Calculated properties

## Li3TaO4 (P2/c), neutral Li vacancy (site 1 of 6), 48-atom cell
DD-RSH-CAM results
calculated energy separation between the highest filled and lowest empty states: 4.066 eV
total spin magnetic moment of the cell: 1 μB
maximum atom-resolved spin moment: 0.803 μB

## BaAg$_{2}$GaGe (No. 129), neutral missing Ba atom (VBa), 30-atom simulation cell
HSE results
mean density of states in a window of roughly ±0.4 eV centred on E$_{F}$: 0.460 states/eV per atom